Simulation summary

| compound | case | functional | remark | result |
|---|---|---|---|---|
| Mg,O-codoped wurtzite Al0.75Sc0.25N with 2.08% of the cation sites occupied by Mg and 2.08% of the anion sites by O | zero stress, single Al35Sc12MgN47O SQS, monodomain state | DFT (LDA) | the same calculation in r2SCAN+rVV10 missed its lab check | piezo coefficient d33 20.8 pm/V; piezo coefficient d31 -7.6 pm/V; piezo coefficient d15 -3.1 pm/V; d33,f (clamped film, along c) 11.42 pm/V |
| Pca2₁ Hf0.5Zr0.5O2 with 9.38% Co on cation sites, compensated by vacancies on 4.69% of O sites | stress-free, one Zr15Hf14Co3O61 SQS, monodomain, 1 = long axis, 3 = polarization direction with fluorite as the nonpolar reference | DFT-r2SCAN | not checked against measurements | piezo coefficient d33 -1.6 pm/V; piezo coefficient d31 1.7 pm/V; piezo coefficient d32 -2.8 pm/V; piezo coefficient d15 3.8 pm/V; piezo coefficient d24 15.6 pm/V; d33,f (clamped film, along c) -2.06 pm/V |
| wurtzite ZnO co-doped with Li (8.33% of cation sites) and Ga (8.33% of cation sites) | zero stress, single Zn40Li4Ga4O48 SQS, monodomain state | DFT-PBEsol | the same calculation in r2SCAN+rVV10 missed its lab check | piezo coefficient d33 12.6 pm/V; piezo coefficient d31 -6.1 pm/V; piezo coefficient d15 -13.0 pm/V; d33,f (clamped film, along c) 6.44 pm/V |
| Mg,O-codoped wurtzite GaN with 2.08% of the cation sites occupied by Mg and 2.08% of the anion sites by O | zero stress, single Ga47MgN47O SQS, monodomain state | DFT-HSE06 | the same calculation in r2SCAN+rVV10 missed its lab check | piezo coefficient d33 2.7 pm/V; piezo coefficient d31 -1.4 pm/V; piezo coefficient d15 -3.0 pm/V; d33,f (clamped film, along c) 2.02 pm/V |
| wurtzite ZnO doped with Sn (4.17% of cation sites), charge-compensated by cation vacancies (4.17% of cation sites) | zero stress, single Zn44Sn2O48 SQS, monodomain state | DFT (LDA) | the same calculation in r2SCAN+rVV10 missed its lab check; the gap is narrow, which makes responses unsure | piezo coefficient d33 19.3 pm/V; piezo coefficient d31 -7.9 pm/V; piezo coefficient d15 -12.7 pm/V; d33,f (clamped film, along c) 10.35 pm/V |
| wurtzite AlN with Ga on 16.7% of the cation sites | stress-free, one quasi-random Al40Ga8N48 cell, single domain | DFT-PBEsol | the same calculation in r2SCAN+rVV10 missed its lab check | piezo coefficient d33 5.1 pm/V; piezo coefficient d31 -2.2 pm/V; piezo coefficient d15 -3.3 pm/V; d33,f (clamped film, along c) 3.81 pm/V |
| Er-substituted wurtzite GaN (8.33% cation-site substitution) | zero stress, single Ga44Er4N48 SQS, monodomain state | r2SCAN+rVV10 | this method missed its lab check | piezo coefficient d33 4.6 pm/V; piezo coefficient d31 -2.2 pm/V; piezo coefficient d15 -3.5 pm/V; d33,f (clamped film, along c) 3.21 pm/V |
| Pca2₁ ZrO2 with 18.8% Dy on cation sites, compensated by vacancies on 4.69% of O sites | stress-free, one Zr26Dy6O61 SQS, monodomain, 1 = long axis, 3 = polarization direction with fluorite as the nonpolar reference | DFT-r2SCAN | not checked against measurements; the polar phase is strongly distorted; a more distorted form of the stress-free polar phase is lower | piezo coefficient d33 -0.2 pm/V; piezo coefficient d31 2.2 pm/V; piezo coefficient d32 -1.6 pm/V; piezo coefficient d15 4.1 pm/V; piezo coefficient d24 13.1 pm/V; d33,f (clamped film, along c) -0.28 pm/V |
| wurtzite GaN co-doped with Ca (8.33% of cation sites) and Zr (8.33% of cation sites) | zero stress, single Ga40Ca4Zr4N48 SQS, monodomain state | DFT-r2SCAN | the same calculation in r2SCAN+rVV10 missed its lab check | piezo coefficient d33 5.4 pm/V; piezo coefficient d31 -2.4 pm/V; piezo coefficient d15 -3.8 pm/V; d33,f (clamped film, along c) 3.64 pm/V |
| Zn,O-codoped wurtzite Al0.67Sc0.33N with 2.08% of the cation sites occupied by Zn and 2.08% of the anion sites by O | zero stress, single Al31Sc16ZnN47O SQS, monodomain state | r2SCAN+rVV10 | this method missed its lab check | piezo coefficient d33 27.3 pm/V; piezo coefficient d31 -9.6 pm/V; piezo coefficient d15 -2.6 pm/V; d33,f (clamped film, along c) 14.21 pm/V |
| wurtzite AlN with La on 8.33% of the cation sites, with the dopants filling whole columns along c | stress-free, Al44La4N48 cell, single domain | DFT-PBEsol | the same calculation in r2SCAN+rVV10 missed its lab check | piezo coefficient d33 4.3 pm/V; piezo coefficient d31 -2.1 pm/V; piezo coefficient d15 -5.8 pm/V; d33,f (clamped film, along c) 3.16 pm/V |
| wurtzite Al0.75Sc0.25N doped with Si (6.25% of cation sites), charge-compensated by cation vacancies (2.08% of cation sites) | zero stress, single Al32Sc12Si3N48 SQS, monodomain state | DFT-PBEsol | the same calculation in r2SCAN+rVV10 missed its lab check | piezo coefficient d33 17.3 pm/V; piezo coefficient d31 -5.9 pm/V; piezo coefficient d15 -3.1 pm/V; d33,f (clamped film, along c) 10.90 pm/V |
| Sc-substituted wurtzite AlN (29.2% cation-site substitution) | zero stress, single Al34Sc14N48 SQS, monodomain state | r2SCAN+rVV10 | - | piezo coefficient d33 17.1 pm/V; piezo coefficient d31 -6.3 pm/V; piezo coefficient d15 -2.5 pm/V; d33,f (clamped film, along c) 9.91 pm/V |
| scandium-doped wurtzite AlN (41.7% of cation sites) with dopants filling consecutive basal planes in turn | Al28Sc20N48 periodic cell, no epitaxial constraint, relaxed lattice, free of domain walls | r2SCAN+rVV10 | - | piezo coefficient d33 12.9 pm/V; piezo coefficient d31 -5.3 pm/V; piezo coefficient d15 -4.7 pm/V; d33,f (clamped film, along c) 7.18 pm/V |
| polar orthorhombic (Pca21) HfO2 with Zr on 75% of the cation sites | stress-free, one quasi-random Zr24Hf8O64 cell, single domain, axis 1 the long one and 3 along the polarization as counted from fluorite | DFT-r2SCAN | not checked against measurements | piezo coefficient d33 -1.8 pm/V; piezo coefficient d31 -3.7 pm/V; piezo coefficient d32 -2.6 pm/V; piezo coefficient d15 -3.5 pm/V; piezo coefficient d24 8.0 pm/V; d33,f (clamped film, along c) -3.68 pm/V |
| wurtzite Al0.75Sc0.25N doped with Zr (18.8% of cation sites), charge-compensated by cation vacancies (6.25% of cation sites) | zero stress, single Al24Sc12Zr9N48 SQS, monodomain state | DFT-r2SCAN | the same calculation in r2SCAN+rVV10 missed its lab check | piezo coefficient d33 58.3 pm/V; piezo coefficient d31 -19.5 pm/V; piezo coefficient d15 -0.7 pm/V; d33,f (clamped film, along c) 25.20 pm/V |
| Pca2₁ HfO2 with Ca on 6.25% and Mo on 6.25% of the cation sites | stress-free, one Hf28Ca2Mo2O64 SQS, monodomain, 1 = long axis, 3 = polarization direction with fluorite as the nonpolar reference | DFT-PBEsol | not checked against measurements | piezo coefficient d33 -2.2 pm/V; piezo coefficient d31 -4.9 pm/V; piezo coefficient d32 -2.0 pm/V; piezo coefficient d15 -3.4 pm/V; piezo coefficient d24 9.0 pm/V; d33,f (clamped film, along c) -4.21 pm/V |
| Pca2₁ ZrO2 with Sc on 9.38% and V on 9.38% of the cation sites | stress-free, one Zr26Sc3V3O64 SQS, monodomain, 1 = long axis, 3 = polarization direction with fluorite as the nonpolar reference | DFT (LDA) | not checked against measurements; functionals disagree widely | piezo coefficient d33 -13.8 pm/V; d33,f (clamped film, along c) -12.63 pm/V |
| polar orthorhombic (Pca21) Hf0.5Zr0.5O2 with N on 1.56% of the anion sites and F on 1.56% of the anion sites | stress-free, one Hf16Zr16O62NF SQS, monodomain, 1 = long axis, 3 = polarization direction with fluorite as the nonpolar reference | DFT-HSE06 | not checked against measurements | piezo coefficient d33 -1.3 pm/V; piezo coefficient d31 -3.9 pm/V; piezo coefficient d32 -2.0 pm/V; piezo coefficient d15 -3.6 pm/V; piezo coefficient d24 6.0 pm/V; d33,f (clamped film, along c) -2.99 pm/V |
| wurtzite Al0.75Sc0.25N with Ti on 12.5% of the cation sites and compensating vacancies on 4.17% of the cation sites | stress-free, one quasi-random Al28Sc12Ti6N48 cell, single domain | DFT-r2SCAN | the same calculation in r2SCAN+rVV10 missed its lab check; uncertain, as one strain is very soft; functionals disagree widely | piezo coefficient d33 46.4 pm/V |
| wurtzite AlN with charge-compensating vacancies on 2.08% of cation sites and 2.08% of N sites | Al47N47 periodic cell, no epitaxial constraint, relaxed lattice, free of domain walls | DFT-PBEsol | - | piezo coefficient d33 7.0 pm/V; piezo coefficient d31 -2.8 pm/V; piezo coefficient d15 -3.2 pm/V; d33,f (clamped film, along c) 5.20 pm/V |
| wurtzite AlN co-doped with Be (25% of cation sites) and Hf (25% of cation sites) | zero stress, single Al24Be12Hf12N48 SQS, monodomain state | r2SCAN+rVV10 | this method missed its lab check | piezo coefficient d33 18.0 pm/V; piezo coefficient d31 -6.6 pm/V; piezo coefficient d15 -0.1 pm/V; d33,f (clamped film, along c) 11.60 pm/V |
| wurtzite AlN co-doped with Mg (25% of cation sites) and Sn (25% of cation sites) | zero stress, single Al24Mg12Sn12N48 SQS, monodomain state | r2SCAN+rVV10 | this method missed its lab check | piezo coefficient d33 8.1 pm/V; piezo coefficient d31 -3.4 pm/V; piezo coefficient d15 -4.6 pm/V; d33,f (clamped film, along c) 5.76 pm/V |
| orthorhombic Pca2₁ HfO2 with Si on 12.5% of cation sites, the dopants ordered in consecutive neighbouring cation planes perpendicular to the polar phase's a axis | zero stress, Hf28Si4O64 supercell, single domain, axis 1 ∥ long axis, axis 3 ∥ P (fluorite reference) | DFT-PBEsol | not checked against measurements | piezo coefficient d33 -1.8 pm/V; piezo coefficient d31 -2.4 pm/V; piezo coefficient d32 -1.7 pm/V; piezo coefficient d15 -2.5 pm/V; piezo coefficient d24 9.6 pm/V; d33,f (clamped film, along c) -3.16 pm/V |
| wurtzite AlN with Mg on 12.5% of the cation sites and Zr on 12.5% of the cation sites, with the dopants confined to every second basal plane | stress-free, Al36Mg6Zr6N48 cell, single domain | DFT-HSE06 | the same calculation in r2SCAN+rVV10 missed its lab check | piezo coefficient d33 9.5 pm/V; piezo coefficient d31 -3.7 pm/V; piezo coefficient d15 -3.8 pm/V; d33,f (clamped film, along c) 6.37 pm/V |
| HfO2 in the polar orthorhombic Pca2_1 structure with La replacing 12.5% and Ti replacing 6.25% of the cations, charge-balanced by vacancies on 3.12% of the O sites | stress-free, one Hf26La4Ti2O62 SQS, monodomain, 1 = long axis, 3 = polarization direction with fluorite as the nonpolar reference | DFT-r2SCAN | not checked against measurements; the polar phase is strongly distorted; uncertain, as one strain is very soft; functionals disagree widely | piezo coefficient d33 -2.6 pm/V |
| B-substituted wurtzite Al0.75Sc0.25N (12.5% cation-site substitution) | zero stress, single Al30Sc12B6N48 SQS, monodomain state | DFT-r2SCAN | the same calculation in r2SCAN+rVV10 missed its lab check | piezo coefficient d33 18.6 pm/V; piezo coefficient d31 -6.6 pm/V; piezo coefficient d15 -1.9 pm/V; d33,f (clamped film, along c) 11.47 pm/V |
| polar orthorhombic (Pca21) HfO2 with Y on 12.5% of the cation sites, Ti on 6.25% of the cation sites and compensating vacancies on 3.12% of the O sites | stress-free, one quasi-random Hf26Y4Ti2O62 cell, single domain, axis 1 the long one and 3 along the polarization as counted from fluorite | DFT (LDA) | not checked against measurements; the polar phase is strongly distorted | piezo coefficient d33 -1.3 pm/V; piezo coefficient d31 0.0 pm/V; piezo coefficient d32 -1.0 pm/V; piezo coefficient d15 1.1 pm/V; piezo coefficient d24 10.3 pm/V; d33,f (clamped film, along c) -1.62 pm/V |
| Si-doped polar orthorhombic (Pca2_1) ZrO2 with Si on 3.12% of the cation sites and uncompensated vacancies on 3.12% of the O sites | stress-free, one Zr31SiO62 SQS, monodomain, 1 = long axis, 3 = polarization direction with fluorite as the nonpolar reference | DFT-r2SCAN | not checked against measurements | piezo coefficient d33 -3.8 pm/V; piezo coefficient d31 -2.8 pm/V; piezo coefficient d32 -1.3 pm/V; piezo coefficient d15 -3.1 pm/V; piezo coefficient d24 13.3 pm/V; d33,f (clamped film, along c) -5.08 pm/V |
| wurtzite ZnO with 2.08% of the anions replaced by S | Zn48O47S periodic cell, no epitaxial constraint, relaxed lattice, free of domain walls | DFT-PBEsol | the same calculation in r2SCAN+rVV10 missed its lab check | piezo coefficient d33 11.6 pm/V; piezo coefficient d31 -5.8 pm/V; piezo coefficient d15 -13.6 pm/V; d33,f (clamped film, along c) 5.72 pm/V |
| wurtzite AlN with Sr on 8.33% of the cation sites and Ti on 8.33% of the cation sites | stress-free, one quasi-random Al40Sr4Ti4N48 cell, single domain | r2SCAN+rVV10 | this method missed its lab check | piezo coefficient d33 7.0 pm/V; piezo coefficient d31 -2.8 pm/V; piezo coefficient d15 -3.7 pm/V; d33,f (clamped film, along c) 4.94 pm/V |
| wurtzite AlN doped with Zr (18.8% of cation sites), charge-compensated by cation vacancies (6.25% of cation sites) | zero stress, single Al36Zr9N48 SQS, monodomain state | DFT-PBEsol | the same calculation in r2SCAN+rVV10 missed its lab check | piezo coefficient d33 14.5 pm/V; piezo coefficient d31 -5.4 pm/V; piezo coefficient d15 -3.5 pm/V; d33,f (clamped film, along c) 9.19 pm/V |